First-principles data

According to PBE+D3(BJ), ordered Cd₀.₇₅Zn₀.₂₅Se (P3m1) has a calculated largest energy gap near the Fermi level of 0.692 eV and a calculated HOMO-LUMO energy gap ΔEHL of 0.692 eV.
At the DFT-PBEsol level, I substituting for Te in Zn4TeS3 (P-43m) (1 in 4) shows a calculated largest energy gap near the Fermi level of 0.946 eV and a calculated HOMO-LUMO energy gap ΔEHL of 0.000 eV.
At the PBE0@PBE level, InGa₂N₃ (P3m1) shows a calculated largest energy gap near the Fermi level of 2.075 eV and a calculated HOMO-LUMO energy gap ΔEHL of 2.075 eV.
At the HSE06@PBE level, a two-dimensional structure of W₂MoS₃Se₃ shows a calculated largest energy gap near the Fermi level of 2.281 eV and a calculated HOMO-LUMO energy gap ΔEHL of 2.281 eV.
At the GFN1-xTB (tight binding) level, chlorine incorporated on the oxygen sublattice (2-fold site) in TiO₂ (I4/mmm) (doped with 6.25% chlorine) shows a calculated largest energy gap near the Fermi level of 1.818 eV and a calculated HOMO-LUMO energy gap ΔEHL of 0.000 eV. In the lab, undoped TiO2 (phase not stated) shows a band gap of 3.05 eV (above 800 K).
According to hybrid DFT (HSE06), S substituting for Se (6-fold site) in GeSb2Se2Te2 (R3m) (1 in 8) has a calculated largest energy gap near the Fermi level of 0.701 eV and a calculated HOMO-LUMO energy gap ΔEHL of 0.701 eV.
At the DFT-PBE level, ordered Sn₀.₅Si₀.₅O₂ (Cmmm) shows a calculated largest energy gap near the Fermi level of 2.176 eV and a calculated HOMO-LUMO energy gap ΔEHL of 2.176 eV.
According to PBE0@PBE, ordered Sn₀.₅Ge₀.₅O₂ (Pmn2₁) has a calculated largest energy gap near the Fermi level of 3.618 eV and a calculated HOMO-LUMO energy gap ΔEHL of 3.618 eV.
According to PBE+D3(BJ), Mg₂SnZn₃S₃Se₃ (P31m) has a calculated largest energy gap near the Fermi level of 1.016 eV and a calculated HOMO-LUMO energy gap ΔEHL of 1.016 eV.
According to PBE+D3, P substituting for Si (site 1 of 2) in 4H-SiC (P63mc) (under +1% of biaxial strain in the (0001) plane, 1 in 16) has a calculated largest energy gap near the Fermi level of 1.994 eV and a calculated HOMO-LUMO energy gap ΔEHL of 0.000 eV. In the lab, undoped SiC (4H, P63mc) shows a band gap of 3.26 eV (300 K).
At the HSE06@PBE level, Zr₂GeSiO₈ (Cmm2) shows a calculated largest energy gap near the Fermi level of 4.322 eV and a calculated HOMO-LUMO energy gap ΔEHL of 4.322 eV.
At the hybrid DFT (HSE06) level, ordered MgTe₀.₂₅Se₀.₇₅ (R3m) (biaxially strained by -3% in the ordered crystal's own (0001) plane) shows a calculated largest energy gap near the Fermi level of 2.189 eV and a calculated HOMO-LUMO energy gap ΔEHL of 2.189 eV.
At the hybrid DFT (HSE06) level, Cu₄InGa₃O₈ (P2/m) shows a calculated largest energy gap near the Fermi level of 2.153 eV and a calculated HOMO-LUMO energy gap ΔEHL of 2.153 eV.
According to DFT-PBEsol, Br substituting for S (site 2 of 3) in SrCa4S5 (R-3m) (1 in 15) has a calculated largest energy gap near the Fermi level of 2.253 eV and a calculated HOMO-LUMO energy gap ΔEHL of 0.000 eV.
According to DFT (r2SCAN), CdZn₃SSe₃ (R3m) has a calculated largest energy gap near the Fermi level of 1.907 eV and a calculated HOMO-LUMO energy gap ΔEHL of 1.907 eV.
According to DFT (r2SCAN), tin incorporated on the aluminum sublattice (site 4 of 5) in InAl₅As₆ (P1) (1 out of 10) has a calculated largest energy gap near the Fermi level of 0.985 eV and a calculated HOMO-LUMO energy gap ΔEHL of 0.000 eV.
According to PBEsol+D3, strontium incorporated on the potassium sublattice in K₂MgH₄ (I4/mmm) (+3.6% (001) epitaxial strain, dopant fraction 1/18) has a calculated largest energy gap near the Fermi level of 3.105 eV and a calculated HOMO-LUMO energy gap ΔEHL of 0.000 eV.
According to hybrid DFT (HSE06), chlorine incorporated on the oxygen sublattice (site 1 of 4) in Mg₆CdO₇ (R-3m) (doped with 4.76% chlorine) (remark: doubtful: the moment doesn't fit the electron count, so bands are partly filled on this k-mesh) has a calculated largest energy gap near the Fermi level of 2.971 eV, a calculated HOMO-LUMO energy gap ΔEHL of 0.000 eV, a total magnetization of the cell of 0.556 Bohr magnetons and a maximum site-projected spin moment of 0.047 Bohr magnetons.
At the PBE0 level, titanium incorporated on the scandium sublattice (site 1 of 2) in ordered Sc₀.₅Al₀.₅N (P-3m1) (1 out of 12) shows a calculated largest energy gap near the Fermi level of 1.114 eV and a calculated HOMO-LUMO energy gap ΔEHL of 0.000 eV.
According to DFT-PBEsol, bismuth incorporated on the silicon sublattice (site 2 of 3) in ordered Sn₀.₄Si₀.₆C (R3m) (1 out of 9) has a calculated largest energy gap near the Fermi level of 0.338 eV and a calculated HOMO-LUMO energy gap ΔEHL of 0.000 eV.
At the HSE06@PBE level, the neutral oxygen self-interstitial in AlNbO₄ (Pnc2) (48-atom host supercell) shows a calculated largest energy gap near the Fermi level of 5.098 eV and a calculated HOMO-LUMO energy gap ΔEHL of 5.098 eV.
According to r²SCAN+rVV10, Al substituting for Zn (site 4 of 4) in Zn3S2Se (R3) (1 in 12) has a calculated largest energy gap near the Fermi level of 2.271 eV and a calculated HOMO-LUMO energy gap ΔEHL of 0.000 eV.
According to PBEsol+D3, a neutral missing oxygen atom (site 2 of 8) in Mg₂GaAl₃O₈ (Cm) (28-atom host supercell) has a calculated largest energy gap near the Fermi level of 2.635 eV and a calculated HOMO-LUMO energy gap ΔEHL of 2.635 eV.
At the DFT-PBEsol level, a neutral missing zirconium atom in ordered Hf₀.₅Zr₀.₅O₂ (P-4m2) (24-atom host supercell) shows a calculated largest energy gap near the Fermi level of 3.088 eV and a calculated HOMO-LUMO energy gap ΔEHL of 0.175 eV.
According to DFT-PBEsol, Pb substituting for Ga in Sc2InGaO6 (R3) (1 in 4) has a calculated largest energy gap near the Fermi level of 1.588 eV and a calculated HOMO-LUMO energy gap ΔEHL of 0.077 eV.
At the PBE+D3(BJ) level, aluminum incorporated on the tin sublattice in PbSnI₄ (R-3m) (1 out of 4) (remark: doubtful: the moment doesn't fit the electron count, so bands are partly filled on this k-mesh) shows a calculated largest energy gap near the Fermi level of 1.060 eV and a calculated HOMO-LUMO energy gap ΔEHL of 0.000 eV.
According to HSE06@PBE, HfSn₂SiO₈ (Cmmm) has a calculated largest energy gap near the Fermi level of 4.075 eV and a calculated HOMO-LUMO energy gap ΔEHL of 4.075 eV.
At the DFT (r2SCAN) level, ZrSeF₂ (P4/mmm) shows a calculated largest energy gap near the Fermi level of 0.999 eV and a calculated HOMO-LUMO energy gap ΔEHL of 0.999 eV.
At the hybrid DFT (HSE06) level, a neutral Ga vacancy (site 1 of 2) in Ga2AlP3 (P3m1) (24-atom cell) (remark: doubtful: the moment doesn't fit the electron count, so bands are partly filled on this k-mesh) shows a calculated largest energy gap near the Fermi level of 1.165 eV, a calculated HOMO-LUMO energy gap ΔEHL of 0.000 eV, a total magnetization of the cell of 1.5 Bohr magnetons and a maximum site-projected spin moment of 0.232 Bohr magnetons.
According to HSE06@PBE, Pd₃P₂S₈ (P-3m1) has a calculated largest energy gap near the Fermi level of 2.594 eV and a calculated HOMO-LUMO energy gap ΔEHL of 2.594 eV. When it is measured, the optical gap is 2.2 eV (trigonal, approximate).
At the HSE06+D3(BJ) level, a neutral missing oxygen atom in SnO₂ (P3₂21) (27-atom host supercell) shows a calculated largest energy gap near the Fermi level of 3.328 eV and a calculated HOMO-LUMO energy gap ΔEHL of 3.328 eV. Measurements on undoped SnO2 (phase not stated) find a band gap of 3.6 eV (macroscopic bulk).
According to HSE06+D3(BJ)-ATM, hexagonal La₂O₃ has a calculated largest energy gap near the Fermi level of 5.357 eV and a calculated HOMO-LUMO energy gap ΔEHL of 5.357 eV. In experiments on La2O3 (P-3m1), the band gap is 6.0 eV (approximate).